First-principles data

At the HSE06 level, the W_Ti defect in antiferrodistortive STO (charge +1, spin 1/2, about C1 symmetry, nucleus: Ti with 6 O at 1.88 to 2.02 Å, 3.92 Å from the atom with the most spin) (remark: hardly checked against measurements for such a metal; much of the isotropic part may be the PAW potential's error; some of the distortion may be the host's own; the orbital term is left out, and may be large) shows an A_iso(⁴⁷Ti) of 4.36 MHz.
At the PBEsol on HSE06 geometries level, the (P_Si–Ti_Si) defect complex in β-silicon nitride (charge 0, spin 1/2, about C1 symmetry, nucleus: Ti with 4 N at 1.91 to 1.98 Å, part of the defect and with the most spin) (remark: transition-metal guests' couplings missed their lab check; much of the isotropic part may be the PAW potential's error; the orbital term is left out, and may be large) shows an A_iso(⁴⁷Ti) of 20.1 MHz.
According to HSE06, the (Ti_Ga–Zn_Ga) defect complex in monoclinic gallium(III) oxide (charge +1, spin 1/2, on the Ga site with 4 O at a mean 1.84 Å and the Ga site with 6 O at a mean 2.00 Å, about C1 symmetry, nucleus: Ti with 6 O at 1.81 to 2.14 Å, part of the defect, 4.65 Å from the atom with the most spin) (remark: transition-metal guests' couplings missed their lab check) has an A_iso(⁴⁷Ti) of -0.06 MHz and an A_dip(⁴⁷Ti) (A∥ = A_iso + 2A_dip) of -0.04 MHz.
At the PBEsol on HSE06 geometries level, the (S_C–Ti_Si) defect complex in 4H-silicon carbide (4H polytype, charge 0, spin 1, on the quasi-cubic site of C and the quasi-cubic site of Si, about C3v symmetry, nucleus: Ti with 4 C at 2.05 to 2.50 Å and 1 S at 2.31 Å, part of the defect and with the most spin) (remark: transition-metal guests' couplings missed their lab check; much of the isotropic part may be the PAW potential's error; the orbital term is left out, and may be large) shows an A_iso(⁴⁷Ti) of 16.9 MHz.
At the HSE06 level, Ti on Mg's site next to interstitial H in MgO (Fm-3m) (charge -1, spin 1, about C3v symmetry, nucleus: Ti with 1 H at 1.69 Å and 6 O at 2.23 to 2.25 Å, part of the defect and with the most spin) (remark: transition-metal guests' couplings missed their lab check; much of the isotropic part may be the PAW potential's error; the orbital term is left out, and may be large) shows an A_iso(⁴⁷Ti) of 39.7 MHz.
According to DD-PBE0 on HSE06 geometries, the Ti_i defect in diamond cubic silicon (Fd-3m) (charge 0, spin 1, about C3v symmetry, nucleus: Ti with 10 Si at 2.43 to 2.78 Å, part of the defect and with the most spin) (remark: transition-metal guests' couplings missed their lab check; the ground state is unsure; much of the isotropic part may be the PAW potential's error; the orbital term is left out, and may be large) has an A_iso(⁴⁷Ti) of 11.3 MHz.
According to DD-PBE0 on HSE06 geometries, the (Sc_Hf–Ti_Hf) defect complex in HZO (HfZrO4) (Pc) (polar orthorhombic phase, Hf and Zr in alternate (001) planes, charge 0, spin 1/2, about C1 symmetry, nucleus: Ti with 7 O at 1.86 to 2.34 Å, part of the defect, 2.16 Å from the atom with the most spin) (remark: transition-metal guests' couplings missed their lab check; a lower, rearranged state exists; much of the isotropic part may be the PAW potential's error; the orbital term is left out, and may be large) has an A_iso(⁴⁷Ti) of 2.67 MHz.
At the HSE06 level, the (Al_Ti–N_O) defect complex in anatase (titania) (charge +1, spin 1/2, about Cs symmetry, nucleus: Ti with 5 O at 1.87 to 2.02 Å and 1 N at 1.95 Å, 1.95 Å from the atom with the most spin) shows an A_iso(⁴⁷Ti) of 4.83 MHz, an A_dip(⁴⁷Ti) (A∥ = A_iso + 2A_dip) of 0.67 MHz, a quadrupole coupling constant eQV_zz/h for titanium-47 of 32.2 MHz, a quadrupole asymmetry parameter of 0.68, a ∫(ρ↑ − ρ↓) dV over the atom's Voronoi cell of 0.005 electrons and an integrated s spin density inside the atomic PAW sphere of -0.001 electrons.